Computed values

crystal & symmetry & method & top of the phonon spectrum at Γ with the LO–TO correction applied [cm-1] & static birefringence Δn(0) \\
\hline
Na4Cu2TiSnO8 & P-1 & r2SCAN+U, with HSE06's ε∞ & 655 & 1.76 \\